First-principles data

We ran r2SCAN on tetragonal VPbO₃ [P4/nmm, #129] (remark: the magnetic order is undecided) and found that its magnetic moment is 0.00 μB per atom.

We ran r2SCAN+rVV10 on rhombohedral Tl₂LiO₂F₃ [R3̄m, #166] and found that its magnetic moment is 0.00 μB per atom.